Computed values

ZnO (zinc oxide), Ag-vacancy pair (AgZn–VZn), charge -2, spin 1/2, about Cs symmetry, nucleus: Zn with 4 O at 1.89 to 1.99 Å, 3.19 Å from the atom with the most spin, mean of 2 alike; DD-PBE0 on HSE06 geometries; quadrupole coupling eQVzz/h of ⁶⁷Zn: -11.8 MHz; net spin on the atom (in its Voronoi cell): 0.003 electrons
V_O–F complex near the a-SiO2/a-InGaZnO4 interface, a-SiO2 side of interface 2, d = 0.1 Å; TASK (remark: one site in one model; the glass itself may hold the carrier; the same calculation in HSE06 missed its lab check); transition level above valence band of amorphous InGaZnO4 (+1/-1): 2.05 eV
Re (P6_3/mmc, No. 194), interstitial N diffusion, along the fastest direction [001], p(N2) = 1 bar, assuming a dilute solution and no compound formation; RPBE + harmonic transition-state theory on rescaled r2SCAN geometries and vibrations (remark: the same calculation in r2SCAN missed its lab check on diffusivities); log10 of the permeability in atoms/(m s) (100 °C): -15.6; log10 of the permeability in atoms/(m s) (400 °C): -0.2; log10 of the permeability in atoms/(m s) (800 °C): 7.0
ZrO2 (zirconium oxide) (P4_2/nmc, No. 137), tetragonal phase, pulled along [110] with every other stress component zero; r2SCAN; distance between the Zr-O neighbours that the load stretches most (at 0% tensile strain): 2.399 Å; distance between the Zr-O neighbours that the load stretches most (at 1% tensile strain): 2.403 Å; distance between the Zr-O neighbours that the load stretches most (at 2.5% tensile strain): 2.416 Å
amorphous HfO2 with 6.7 OH per nm², Al atom (in C4H10AlO; bonded to O and C, and to 2 O of the surface) of the adsorbed product of the step O-H* + AlMe2(OiPr) → O-AlMe(OiPr)* + CH4, coverage 0.84 per nm²; HSE06 ΔSCF on r2SCAN+rVV10 geometries (remark: its lab check passed, but had no case like this; one small patch, and a learned potential made the glass; its calibration, in a metal, may not carry over; the product may have lower forms); core-level Al 2p3/2 binding energy (from the vacuum level of the adsorbate-free surface, calibrated to one measured line): 77.93 eV
gas-phase ion-pair formation e⁻ + Hf(NMe2)(OH)2 → Hf(OH)2⁻ + NMe2⁺ (rearranged) + e⁻; CCSD(T)//ωB97X-D3(BJ) (remark: not checked against measurements); thermochemical threshold energy at 0 K: 9.28 eV
amorphous InGaZnO_x (In/Ga/Zn molar ratio 3/2/1), In atom (bonded to 6 O at 2.15 to 2.32 Å), no defects, quench #3; r2SCAN (remark: such values missed their lab check, which had only other elements; a learned potential made the glass); quadrupole coupling C_Q of ¹¹⁵In: 116 MHz; field-gradient asymmetry η: 0.55
Mg diffusion along the coincidence interface of Cu(111) with bcc Ta(110), matched at 14:10 surface cells, rotated by 10.2°, Ta strained by 3.1% and -2.7%; PBEsol (remark: the same calculation in r2SCAN missed its lab check; an idealized interface); energy of the substitutional Mg above the most stable state of Mg there: 0.00 eV; energy of the pair of substitutional Mg and a vacancy on Cu sites above the most stable state of Mg there: 0.41 eV
cubic Sc2O3, F-H pair (F_O–H_i), charge -1, C1 symmetry, local vibrational mode: the 2nd highest of 3; PBEsol at r2SCAN's lattice; harmonic wavenumber (80-site cell, one k-point): 1219 cm-1
low-density a-InGaZnO4 (ρ = 5.53 g/cm³), O atom (of a hydroxyl; neighbours Zn at 1.96 Å (which has 5 O), Ga at 2.10 Å (5 O), Zn at 2.40 Å (5 O); H at 0.973 Å; 0.97 Å from the defect) at interstitial H (charge +1; as a hydroxyl; nearest metals Zn at 2.4 Å, Ga at 2.7 Å, Zn at 2.8 Å, Ga at 2.8 Å and Zn at 2.9 Å); LAK with a full core hole on r2SCAN geometries (remark: such values missed their lab check; a learned potential made the glass); shift of the onset of the O K-edge absorption (relative to the same atom without the defect): 1.41 eV; shift of the centroid of the O K-edge absorption (relative to the same atom without the defect): 0.45 eV
tetragonal SrTiO3 (I4/mcm, No. 140), Hg substituting for Ti (HgTi), charge -1, spin 1/2, about C1 symmetry, nucleus: O with 1 Ti at 1.78 Å, 1 Hg at 2.24 Å and 3 Sr at 2.47 to 2.99 Å, 2.24 Å from the atom with the most spin; DD-PBE0 on HSE06 geometries (remark: this charge is never the stable one; some of the distortion may be the host's own); isotropic ¹⁷O hyperfine coupling a: 8.59 MHz; axial ¹⁷O hyperfine coupling b (A∥ = a + 2b): 0.42 MHz; quadrupole coupling eQVzz/h of ¹⁷O: -1.44 MHz; net spin on the atom (in its Voronoi cell): -0.007 electrons
Ti2N (titanium nitride) (P4_2/mnm, No. 136), Cd diffusing by the vacancy mechanism, substitutional on the Ti site, paired with V_Ti; PBEsol on r2SCAN geometries (remark: not checked against measurements; the host rearranges differently round the pair and the lone vacancy); solute-vacancy binding energy (positive if they attract): 1.15 eV
Ru_Si defect 2.1 Å beneath the Sc-terminated (010) surface of ScSi, c < a < b setting; RPBE on rescaled rev-vdW-DF2 geometries (remark: the same calculation in rev-vdW-DF2 missed its lab check on pure metals; run without spin, though it may be magnetic); substitution energy (Ru taken from solid Ru, Si returned to solid Si): 1.02 eV
amorphous In-Zn oxide (In:Zn = 5:1), O atom (bonded to 3 In; to 4 In without the defect; 3.32 Å from the defect) at interstitial H (charge -1; as a hydroxyl; nearest metals In at 2.6 Å, In at 3.0 Å, In at 3.0 Å, In at 3.3 Å and In at 3.3 Å); r2SCAN (remark: not checked against measurements; a learned potential made the glass; the structure isn't a minimum in HSE06; it may ionize in a larger cell; metals trap two of the electrons, and in HSE06 such forms are almost never as stable as charge +1; includes a lasting rearrangement of the glass; without the cell's charged background, about 0.2 eV higher per unit of positive charge; with the core hole its sign may differ); initial-state O 1s binding-energy shift (relative to its element's mean in the defect-free film): 0.21 eV; initial-state O 1s binding-energy shift (relative to the same atom without the defect): 0.36 eV
gaseous BMe(OiPr), name: isopropoxo(methyl)boron; G0W0@ωB97X-D3(BJ)//ωB97X-D3(BJ) (remark: not checked against measurements); binding energy of occupied level 13 (counted from the highest, with levels of like energy grouped): 15.9 eV; binding energy of occupied level 14 (counted from the highest, with levels of like energy grouped): 18.0 eV; binding energy of occupied level 15 (counted from the highest, with levels of like energy grouped): 20.1 eV; binding energy of occupied level 16 (counted from the highest, with levels of like energy grouped): 22.7 eV; binding energy of occupied level 17 (counted from the highest, with levels of like energy grouped): 25.2 eV; binding energy of occupied level 18 (counted from the highest, with levels of like energy grouped): 31.8 eV
clean Si(100)-p(2×2) asymmetric-dimer surface after addition of 13.5 F/nm², one impact of a neutral 5 eV F atom, along the normal, aimed 0.1 Å from the highest Si atom, closest distance of the line 1.30 Å to F 0.8 Å above the top and 1.50 Å to F 0.6 Å above the top, with the slab at 0 K, when the force on the projectile is greatest; r2SCAN (remark: not checked against measurements; one trajectory, not a mean); potential energy (relative to the slab at rest and the projectile far away): 0.50 eV
ScAl7N8 (scandium aluminum nitride) (Cm, No. 8), K substituting for Al (KAl), chemically ordered alloy, 2a site, 4 N neighbors, mean bond length 1.91 Å; DD-RSH-CAM (remark: a lower state may be missing; a further charge may be stable); lowest stable charge: -2 e
Br-exchanged Ge(111):H (one H per top Ge atom) with 0.8 H per nm² converted to Br, A = 1.25 nm² per surface cell; HSE06//r2SCAN+rVV10 (remark: r2SCAN+rVV10 missed its lab check on level shifts); shift of the vacuum level from the unmodified surface (against the potential deep in the slab): 0.31 eV
MgAl2O4 spinel (Fd-3m), interstitial Mn; r2SCAN (remark: a lower state may be missing); unpaired electrons (charge +4): 3; unpaired electrons (charge +3): 4; unpaired electrons (charge +2): 5; unpaired electrons (charge +1): 4; unpaired electrons (charge 0): 3; local moment on the Mn atom (charge +4, in its PAW sphere): 2.85 μB
YAl3N4 (Cm), Gd on Y's site, an ordered alloy, in the growth that favours it most, with chemical potentials relative to the elements of -2.62 eV for Gd and -2.89 eV for Y; r2SCAN with HSE06 band edges (remark: the host itself is unstable; the chemical potentials are unsure; the guest's 4f shell is frozen; not checked against measurements); formation energy with Fermi level at valence band top (charge 0): 0.16 eV; formation energy with Fermi level in mid gap: 0.16 eV
reaction Rh(MeCp)(chd)* + O* → Rh(cyclo[CH2CHCHCHCHCH])(MeCp)* + OH* on Rh(111) precovered with 7.6 O per nm², 1.57 nm² cell, chd: 1,3-cyclohexadiene; RPBE//rev-vdW-DF2 (remark: the layer has a lower arrangement that the search missed; the layer rearranges into a higher form than its reference, and a lower one may exist; the search may have missed a lower arrangement of the layer; it binds differently on the clean surface; the clean surface's cell may differ in width); energy of the transition state less that on the clean surface, both relative to the gas: -0.09 eV
the aqueous oxidation of the Si-Ge bond of SiH(OH)2-GeH3 (a cluster model of SiGe) by H2O2 with HF, 3 further explicit waters, etchant at 1 mol/L, its parts already together, multistep oxidation; ωB97M-V/C-PCM//B3LYP-D4 (remark: this method missed its lab check; the change with temperature is unreliable; ωB97M-V's barriers for Ge and SiGe are far above those from measured etch rates); log10 of the Eyring rate per bond in s⁻¹ (80 °C, 1 mol/L of preassociated etchant): -0.4
adatom of Al on the Se face of free-standing Janus 2H-MoSSe monolayer; r2SCAN+rVV10 (remark: depends on the cell's size; not checked against measurements); binding energy of the free neutral atom to the sheet (positive if bound): 1.25 eV
amorphous InGaZnO_x (In/Ga/Zn molar ratio 2/1/3), O atom (bonded to 1 In, 1 Ga and 1 Zn; 2.90 Å from the defect) at an O vacancy (charge 0; the missing O was bonded to 3 In and 1 Zn; nearest metals Zn at 1.9 Å, In at 1.9 Å, In at 2.1 Å, In at 2.3 Å and Ga at 3.3 Å); HSE06 on r2SCAN geometries (remark: such values missed their lab check; a learned potential made the glass); quadrupole coupling C_Q of ¹⁷O: 4.88 MHz
SiO2 with an underlying Si3N4 layer, Si atom (bonded to 1 O at 1.62 Å and 3 N at 1.68 to 1.77 Å; bonded to the added O; 2.2 Å into the amorphous Si3N4 from the interface) at interstitial O (charge 0; 2.4 Å into the amorphous Si3N4 from the interface) in a stack; r2SCAN ΔSCF on HSE06 geometries (remark: atoms' shifts narrowly missed their lab check; one small model of the interface; atoms move off their sites; the frozen core made Si's shifts 12% too large in test molecules); core-level Si 2p binding-energy shift (relative to the mean line inside the amorphous Si3N4 without the defect): 0.54 eV
five-coordinate site of GaF3(01-12), ligand transfer F* + SiCl(CH3)3 → Cl* + SiF(CH3)3, which hands Cl to a top Ga atom (originally bonded to 5 F), A = 2.01 nm² per surface cell; r2SCAN+rVV10 (remark: not checked against measurements; the ligand ends on another atom); reaction energy (from the separated reactants to the separated products): -0.61 eV; desorption energy of the gaseous product: 0.95 eV
amorphous InGaZnO_x (In/Ga/Zn molar ratio 1/1/2), In atom (with a share of the trapped electrons; neighbours O at 2.15, 2.24, 2.32 and 2.33 Å; nearest metal Zn at 2.67 Å; 1.89 Å from the defect) at an O vacancy with one H 3.7 Å away (charge -1; as H on metal; the missing O was bonded to 2 Ga and 1 Zn; the metals nearest to the vacant site are Zn at 1.4 Å, In at 1.9 Å, Zn at 2.3 Å, Ga at 3.0 Å and Zn at 3.3 Å); LAK ΔSCF on r2SCAN geometries (remark: not checked against measurements; a learned potential made the glass; metals trap two of the electrons, and in HSE06 such forms are almost never as stable as charge +1; without the cell's charged background, about 0.2 eV higher per unit of positive charge); core-level In 3d binding-energy shift (relative to its element's mean in the defect-free film): -0.39 eV
AlN (aluminum nitride) (P6_3mc, No. 186), Co substituting for Al at a mixed (a+c) threading dislocation, 1/3⟨11-23⟩(1-100) slip system, dislocation line along [0001], lowest-energy core configuration found, 1 defect per 10.0 Å of dislocation length; HSE06 on r2SCAN geometries (remark: the same calculation in r2SCAN missed its lab check in Si; may not be converged with the cell's size); binding energy to the dislocation (positive if they attract, charge -1): 1.17 eV; binding energy to the dislocation (positive if they attract, charge +1): 2.26 eV; binding energy to the dislocation (positive if they attract, charge 0): 1.56 eV; binding energy to the dislocation (positive if they attract, charge -2): 2.98 eV
single Ne atom on a freestanding 1H-WSe2 monolayer with one Se vacancy in the top surface, at its minimum within the opening; r2SCAN+rVV10 (remark: new bonds form within the sheet); computed gap between the filled and empty levels at Γ (in a periodic sheet of 80 atoms): 0.57 eV
SiCl4 adsorbed on Si-terminated RhSi(011) (MnP type, axes b < a < c) carrying 12.6 preadsorbed Si per nm², lateral cell area: 1.58 nm²; r2SCAN+rVV10//rev-vdW-DF2 (remark: the same calculation in rev-vdW-DF2 missed its lab check on clean surfaces; the search may have missed a lower arrangement of the layer); adsorption energy (negative if bound): -0.46 eV; change in adsorption energy from the clean surface (positive if weaker): 0.05 eV
an O vacancy near the interface of HfO2 on GaAs(110), 4.2 Å into the amorphous HfO2 from interface 1, the upper (110) face of GaAs against HfO2, at a site bonded to 4 Hf, Fermi level at the VBM of GaAs, against O2 molecules; r2SCAN (remark: one site in one model; includes a wider rearrangement of the stack; not checked against measurements); formation energy (charge 0): 6.53 eV; formation energy (charge -1): 7.63 eV
GaAs (gallium arsenide), Ti substituting for Ga (TiGa), charge -1, spin 1, about Td symmetry, nucleus: Ga with 4 As at 2.42 to 2.47 Å, 4.03 Å from the atom with the most spin, mean of 12 alike; DD-PBE0 on HSE06 geometries; net spin on the atom (in its Voronoi cell): 0.013 electrons